- monoclinic HfO₂ in P2₁/c, complex formed by C at the O position and Ti at the Hf position (CO–TiHf), charge -1, spin 1/2, on the O site with 4 Hf at a mean 2.20 Å, about C1 symmetry, nucleus: Hf with 6 O at 2.03 to 2.26 Å and 1 C at 2.34 Å, 2.34 Å from the atom with the most spin: r2SCAN on HSE06 geometries (remark: this charge is never the stable one) Voronoi spin population of the atom 0.076 electrons
- beta-Ga2O3 in C2/m, Fe on Ga's site next to Si on Ga's site, charge +1, spin 5/2, on the Ga site with 4 O at a mean 1.84 Å and the Ga site with 6 O at a mean 2.00 Å, about Cs symmetry, nucleus: Si with 4 O at 1.65 Å, part of the defect, 3.29 Å from the atom with the most spin: HSE Voronoi spin population of the atom 0.004 electrons, spin-up minus spin-down p occupation in the atom's PAW sphere 0.001 electrons, integrated d spin density inside the atomic PAW sphere 0.001 electrons